DFT results

Within HSE06 hybrid DFT, TiCo in Pnma is found to have a calculated band gap of 0.00 eV. Experiment gives TiCo (Pm-3m) a band gap of 0 eV (a metal, no gap).

Within r2SCAN meta-GGA, MnNi₂ in C2/m ([010] axis strained uniaxially by +1.5%) is found to have a lattice constant a of 4.287 Å, a lattice constant b of 7.787 Å, a lattice constant c of 2.551 Å, a density of 8.321 g/cm³, a mean distance to the nearest neighbour of 2.492 Å and a shortest distance from Mn to its first shell of neighbours of 2.521 Å.

Within LDA+U, C₅FeO₅ in C2/c is found to have a mean electron mass of 3.88 electron masses.

Within HSE06 hybrid DFT, Rb₂SnPbAsBi in Cm is found to have a calculated band gap of 0.26 eV.

Ti₅Ru₃ in P4/mmm ((100) biaxial strain, ε = +2.4%) was studied in PET-OMat-S (machine-learned potential), where its volume equals 15.7 Å³ per atom.

pyrite-type SiN₂ ([001] axis strained uniaxially by -1.2%) was studied in HSE06 hybrid DFT, where its density equals 4.353 g/cm³, its mean distance to the nearest neighbour equals 1.589 Å, its shortest distance from N to its first shell of neighbours equals 1.452 Å, its longest distance from N to its first shell of neighbours equals 1.452 Å and its mean transverse strain equals 0.188 %.

YNiSb in F-43m was studied in r2SCANh, where its calculated smallest direct gap equals 1.644 eV.

Ta2Mn3Al in P4/mmm (-3.6% biaxial strain in the (110) plane) was studied in LDA (VWN), where its calculated band gap equals 0.00 eV.